Simulation summary

* TiCoAs (titanium cobalt arsenide) (#189): r2SCAN formation energy -0.72 eV atom⁻¹
* NaNi₂CoO₆ (sodium nickel cobalt oxide) (#10): r2SCAN+U+rVV10 formation energy -1.06 eV atom⁻¹
* aluminium phosphate (AlPO₄) (#2): r2SCAN+U+rVV10 formation energy -2.89 eV atom⁻¹; vs measured: AlPO4 (phase not stated): formation enthalpy = -1733.8 kJ/mol (single crystal, 298 K)
* Ta₇OsK₈O₂₃N (#99): r2SCAN formation energy -2.66 eV atom⁻¹